DFT results

Formula, Case, Method, Remark, "Mean nearest-neighbour Al–host distance in the fourth atomic layer, below a dimer row [Å]"
"bare Si(001)-(2×1) surface, biaxial strain +3.0%", "neutral Al atom on Si's site, cell cross-section 2.51 nm² parallel to the surface", r2SCAN+rVV10, "a bare dimer is flat rather than buckled in some state; includes a rearrangement of the surface; on this stretched face a flat dimer may be lower; the reference has a trapped carrier, so it depends on that one's depth", 2.69